Computed values

- β-Si3N4(0001) terminated with 6.0 NH2 and 6.0 NH groups per nm², reaction N-Si(SiCl3)Cl2* + NH3 → N-Si(SiCl3)Cl(NH2)* + HCl (co-reactant's ligand exchange; following N-H* + Si2Cl6 → N-Si(SiCl3)Cl2* + HCl; the grafted Si is bonded to one NH of the surface; SiCl3 = trichlorosilyl), lateral cell area of 1.50 nm²: HSE06-D3(BJ)//r2SCAN+rVV10 (remark: r2SCAN+rVV10 missed its lab check on barriers; the saddle may be that of another motion) activation energy with respect to the adsorbed reactant 0.65 eV, E_TS relative to separated reactants 0.11 eV, E_b,rev from an intermediate state 0.41 eV, maximum uphill energy along the full pathway through desorption, from any state to any later one 0.96 eV
- otherwise H-passivated Si(001)-2×1 surface, reaction SiCl4(g) → SiCl3* + Cl* (dissociative adsorption) at the two atoms of one dimer (bare Ge and bare Ge), lateral cell area of 2.36 nm²: rev-vdW-DF2//r2SCAN+rVV10 (remark: r2SCAN+rVV10 missed its lab check on barriers) activation energy with respect to the adsorbed reactant 0.52 eV, E_TS relative to separated reactants 0.11 eV, reverse barrier 1.72 eV, effective energy barrier (largest climb from any state to any later state on the path) 0.52 eV
- a-SiBCN (8 at.% H, Si28B24N54C8H10 supercell), reaction Si-C + HF → Si-F + H-C of one molecule with one Si-C bond, one reaction site chosen for its low-lying saddle point, scissile bond 1.82 Å, target Si with a first shell of 3 N and 1 C, leaving C with 1 B and 2 Si at 106° and 133° to the scissile bond: r2SCAN+rVV10 (remark: barely checked against measurements; the glass is a bond-switching model; other bonds change too; this glass's gap and easiest reactions may be those of defects; probably about 0.2 eV too low, to judge by coupled cluster on molecules; the attacked bond doesn't fully break) activation energy E_a from the lowest-energy pre-reaction state at the bond 0.19 eV
- hydroxylated monoclinic HfO2(-111) with 2.3 terminal and 2.3 bridging OH/nm², reaction O-H* + (O)2Hf(C5H5)(NMe2)* → (O)3Hf(C5H5)* + HNMe2 (later ligand exchange; following O-H* + HfCp(NMe2)3 → O-Hf(C5H5)(NMe2)2* + HNMe2 and then O-H* + O-Hf(C5H5)(NMe2)2* → (O)2Hf(C5H5)(NMe2)* + HNMe2; the grafted Hf is bonded to three O of the surface), lateral cell area of 1.31 nm²: rev-vdW-DF2//r2SCAN+rVV10 (remark: r2SCAN+rVV10 missed its lab check on barriers) reaction barrier 1.31 eV, activation energy of the reverse reaction starting from the adsorbed products 1.28 eV, maximum uphill energy along the full pathway through desorption, from any state to any later one 1.31 eV
- Si(111) with a full layer of H, one on each top Si atom, etch step (*Si)SiHF2 → *SiF + SiHF(g) (SiHF leaving), A = 1.15 nm² per surface cell: HSE06-D3(BJ)//r2SCAN+rVV10 (remark: r2SCAN+rVV10 missed its lab check on barriers; the products lie above the transition state; the saddle covers only part of the step; the saddle may be that of another motion) activation energy E_a 2.51 eV, effective activation energy E_a,eff (largest uphill climb from any state to a later one, desorption included) 2.98 eV
- anatase TiO2(101) without adsorbates, etch step *TiCl3 + HCl(g) → *TiCl3-Cl + H (on 1 O) (HCl splitting its H-Cl bond; once the site has reacted with 3 HCl), A = 1.16 nm² per surface cell: ωB97M-V//r2SCAN+rVV10 (remark: not checked against measurements; a higher saddle may lie on the way; a lower path may exist; the saddle covers only a later part of the step; the saddle may be that of another motion) reaction barrier with respect to the adsorbed reactant 0.39 eV, transition state energy with respect to the separated reactants -0.27 eV
- AlN(0001) with 75% of the top-layer Al atoms terminated by OH and 25% by H2O, etch step *Al + *OH + HF(g) + H2O(g) → *Al-F + H2O(g) + H2O(g) (HF turning OH into H2O, with H2O as the proton's relay), 1.00 nm² slab model: r2SCAN+rVV10 (remark: not checked against measurements; a lower path may exist; other bonds change too; the polar slab has an unscreened field; the surface is metastable, as it has a lower form) activation barrier (from an intermediate) 0.68 eV, TS energy relative to isolated reactants -0.88 eV, reverse barrier height measured from the adsorbed product state 0.96 eV, largest forward energy span between any two states of the reaction profile, including desorption 1.42 eV
- α-AlF3(01-12) at its sixfold site, ligand transfer F* + Hhfac → hfac* + HF, which hands hfac to a top Al atom (originally bonded to 6 F), 1.92 nm² cell: HSE06-D3(BJ)//r2SCAN+rVV10 (remark: r2SCAN+rVV10 missed its lab check on barriers) reaction barrier with respect to the adsorbed reactant 1.58 eV, transition state energy with respect to the separated reactants 0.00 eV, E_a,rev (from the adsorbed products) 1.83 eV
- amorphous WO3 slab with a surface OH density of 4.1 per nm², modeling the native oxide on tungsten, reaction O-H* + MoO2Cl2 → O-MoO2Cl* + HCl, slab cell with a surface area of 1.46 nm²: HSE06-D3(BJ)//r2SCAN+rVV10 (remark: r2SCAN+rVV10 missed its lab check on barriers; a lower path may exist; one patch of a glass that a learned potential made; other bonds change too) energy barrier with respect to the adsorbed state 0.55 eV, E_TS relative to the separated reactants -0.32 eV
- bare TiN(100), reaction triazole → C2H2N3* + H* (by N-H scission, on the surface's metal atoms; triazole = 1,2,4-triazole), 1.16 nm² cell: optB88-vdW//r2SCAN+rVV10 (remark: r2SCAN+rVV10 missed its lab check on barriers) energy barrier with respect to the adsorbed state 1.02 eV, E_TS relative to the separated reactants -0.09 eV
- bare Ru(0001), reaction thiophene → C4H3S* + H* (by C-H scission), 1.01 nm² cell: rev-vdW-DF2//r2SCAN+rVV10 (remark: r2SCAN+rVV10 missed its lab check on barriers) energy barrier with respect to the adsorbed state 0.81 eV, E_TS relative to the separated reactants -1.82 eV
- fluorinated α-Al2O3(0001), with 15.3 F per nm², ligand transfer F* + AlCl(CH3)2 → Cl* + AlF(CH3)2, which hands Cl to a top Al atom (originally bonded to 3 O and 3 F), 1.37 nm² cell: rev-vdW-DF2//r2SCAN+rVV10 (remark: r2SCAN+rVV10 missed its lab check on barriers; a surface atom is also pulled from its site) reaction barrier with respect to the adsorbed reactant 1.32 eV, transition state energy with respect to the separated reactants 0.98 eV, E_a,rev (from the adsorbed products) 0.36 eV
- Cu(111) (clean surface), reaction C6H9* + H2O → hexyne + OH* at a full inhibitor layer of 3-hexyne (bound by hexyne → C6H9* + ½ H2; 2.7 per nm²), slab cell with a surface area of 1.48 nm²: rev-vdW-DF2//r2SCAN+rVV10 (remark: r2SCAN+rVV10 missed its lab check on layers' densities and losses; a higher saddle may lie on the way) energy barrier with respect to the adsorbed state 0.62 eV, E_TS relative to the separated reactants 0.33 eV
- Mo(110) with 5.4 Cl/nm² on the terrace, etch step *MoCl3 + *Cl → MoCl4(g) (the Mo is an adatom, and takes Cl from the terrace), A = 1.12 nm² per surface cell: r2SCAN+rVV10 (remark: not checked against measurements; a structure isn't fully relaxed) activation energy E_a 0.23 eV, E_a,rev (from the adsorbed products) 0.54 eV
- SiO2(101) surface in the α-cristobalite phase with a silanol number of 4.9 OH/nm² (single silanols), etch step (*O)3Si(CH3) + HF(g) + H2O(g) → (*O)2SiF(CH3) + *OH + H2O(g) (HF breaking the Si-O back bond, with H2O as the proton's relay), 1.63 nm² slab model: r2SCAN+rVV10 (remark: this method missed its lab check on barriers) reaction barrier measured from the adsorbed initial state 1.61 eV, TS energy relative to isolated reactants 0.19 eV, reverse barrier height (from an intermediate state) 0.11 eV
- clean ZrN(100), etch step NF3(g) → 3 F (each on 1 Zr) + N (on 1 N and 2 Zr) (NF3 breaking its N-F bond), A = 1.36 nm² per surface cell: r2SCAN+rVV10 (remark: not checked against measurements; no saddle was found) activation barrier from the start of the path 0.00 eV
- Rh(111) (clean surface), reaction aniline → C6H6N* + H* (by C-H scission), slab cell with a surface area of 0.99 nm²: RPBE//r2SCAN+rVV10 (remark: r2SCAN+rVV10 missed its lab check on barriers; its electronic state is in doubt; r2SCAN+rVV10's magnetism here may be an artefact) energy barrier with respect to the adsorbed state 1.29 eV, E_TS relative to the separated reactants 0.60 eV
- otherwise clean Al0.25Ga0.75N(10-10) surface, reaction Mg(C5H5)2(g) + NH2* → NH(MgC5H5)* + C5H6(g) (exchange with a surface group; the two bonds swap partners) at a surface Ga atom, neighbouring N atom carrying H, lateral cell area 1.29 nm²: ωB97M-V//r2SCAN+rVV10 (remark: not checked against measurements; a higher saddle may lie on the way; crowded by its periodic images; one random arrangement of the alloy; the saddle covers only a later part of the step) E_a (relative to the path's starting point) 1.85 eV, E_TS relative to separated reactants -1.80 eV, activation energy of the reverse reaction starting from the adsorbed products 0.78 eV
- biaxially strained (+1.5%) clean Si(001)-(2×1), reaction C (adatom) + Si (top layer) → C (top layer) + Si (adatom) (an adatom's exchange into the top layer), lateral cell area of 2.44 nm²: HSE06-D3(BJ)//r2SCAN+rVV10 (remark: not checked against measurements; a bare dimer is flat rather than buckled in some state; on this stretched face a flat dimer may be lower) E_a (relative to the path's starting point) 0.91 eV, reverse barrier 1.43 eV, effective energy barrier (largest climb from any state to any later state on the path) 0.91 eV
- GaN(10-10) with all top-layer Ga and N atoms singly terminated by OH and H, respectively, etch step *Ga + *OH + HF(g) + HF(g) → *Ga-F + HF(g) + H2O(g) (HF turning OH into H2O, with a second HF as the proton's relay), 0.99 nm² slab model: r2SCAN+rVV10 (remark: not checked against measurements; a higher saddle may lie on the way; the saddle covers only a later part of the step) ΔE‡ relative to the initial state of the path 0.10 eV, TS energy relative to isolated reactants -1.45 eV, largest forward energy span between any two states of the reaction profile, including desorption 1.31 eV
- amorphous hydrogenated silicon with 10 at.% hydrogen content (simulated as H12Si108), reaction Si-Si + H2O → Si-OH + H-Si of one molecule with one Si-Si bond, at a 2.37 Å bond chosen as representative, where the Si under attack is bound to 4 Si and the departing Si to 4 Si, the latter's back bonds at 90°, 96° and 116° to the bond: r2SCAN on r2SCAN+rVV10 geometries (remark: barely checked against measurements; a learned potential made the glass; probably about 0.2 eV too low, to judge by coupled cluster on molecules; the highest of 2 saddles; a higher saddle may lie on the way) activation energy E_a from the lowest-energy pre-reaction state at the bond 1.26 eV
- (0001) surface of LaF3, ligand transfer F* + Si(CH3)4 → CH3* + SiF(CH3)3, which hands CH3 to a top La atom (originally bonded to 9 F), A = 1.33 nm² per surface cell: ωB97M-V//r2SCAN+rVV10 (remark: r2SCAN+rVV10 missed its lab check on barriers) reaction barrier with respect to the adsorbed reactant 2.13 eV, transition state energy with respect to the separated reactants 1.58 eV
- hydroxylated ZrO2(-111) in the monoclinic phase, with 4.5 bridging OH/nm², reaction C3H9Si* + H2O → C3H10OSi + H* at a full inhibitor layer of (dimethylamino)trimethylsilane (bound by SiMe3(NMe2) + H* → SiC3H9* + C2H7N; 3.0 per nm²), slab cell with a surface area of 1.33 nm²: rev-vdW-DF2//r2SCAN+rVV10 (remark: r2SCAN+rVV10 missed its lab check on layers' densities and losses; a lower path may exist) energy barrier with respect to the adsorbed state 1.12 eV, E_TS relative to the separated reactants 0.43 eV
- H/GaN(0001) (adsorbed H outside the reacting site, 1 Al atom in the nearest like top-layer site not bonded to it), reaction NH3(g) + CH3* → NH2* + CH4(g) (exchange with a surface group; the molecule's H atom bonds to the surface group's C atom, and the rest of the molecule stays on the surface) at a surface Ga atom, 0.75 ML H coverage, H on an adjacent Ga, 1.05 nm² surface cell: ωB97M-V//r2SCAN+rVV10 (remark: not checked against measurements) activation energy with respect to the adsorbed reactant 1.71 eV, E_TS relative to separated reactants -0.32 eV, activation energy of the reverse reaction starting from the adsorbed products 0.36 eV
- adsorbate-free Si(001)-(2×1), reaction 2 P (top layer) → P2(g) + a dimer vacancy (desorption of a group V dimer) at the two atoms of one dimer (bare P and bare P), lateral cell area of 2.36 nm²: HSE06-D3(BJ)//r2SCAN+rVV10 (remark: not checked against measurements; a spin crossing wasn't calculated; its electronic state is in doubt; no saddle was found) reaction barrier 5.57 eV
- vitreous Ga2O3, reaction Ga-O + H2O → Ga-OH + H-O of one molecule with one Ga-O bond, for one 1.89 Å Ga–O bond chosen for its low-energy transition state, attacked Ga coordinated by 5 O, leaving O by 3 Ga, Ga–O–Ga angles 103° and 118° to that bond: r2SCAN on r2SCAN+rVV10 geometries (remark: barely checked against measurements; a learned potential made the glass; other bonds change too; probably about 0.2 eV too low, to judge by coupled cluster on molecules; the search is unsure in glasses with a metal; next to no barrier is left with zero-point energy) activation energy E_a from the lowest-energy pre-reaction state at the bond 0.00 eV
- SrF2(111), ligand transfer F* + Al(CH3)3 → CH3* + AlF(CH3)2, which hands CH3 to a top Sr atom (originally bonded to 7 F), 1.29 nm² cell: r2SCAN+rVV10 (remark: this method missed its lab check on barriers; no saddle was found; the ligand ends on another atom) reaction barrier with respect to the adsorbed reactant 2.86 eV